First-principles data

VWFe in P4/nmm
functional: LAK
remark: doubtful
volume: 14 Å³ per atom

TiCu2 in Cmcm, [001] axis strained uniaxially by +1.5%
functional: r2SCAN
density of states within about 0.2 eV of the Fermi level: 0.531 states/eV per atom
energy relative to the unstrained cell: 2.108 meV/atom
uniaxial stress, positive in tension: 3.226 GPa

YInSe3 in R3m
functional: SG4
electron effective mass: 0.16 electron masses

ordered InP0.4Sb0.6 in Immm
functional: optB88-vdW
density of states within about 0.2 eV of the Fermi level: 0.564 states/eV per atom

C10H8BCl2N2 in P-1
functional: r2SCAN+D3(BJ)
bulk modulus: 12 GPa

KNaLiAu3P2 in R3m
functional: SOGGA11-X
calculated band gap: 2.1 eV

Y2CAt2 in P-3m1, keeping the In2CAt2 lattice
functional: OFR2
density of states within about 0.2 eV of the Fermi level: 0.086 states/eV per atom

MnWCr10 in P-1
functional: HSE06
calculated band gap: 0.0 eV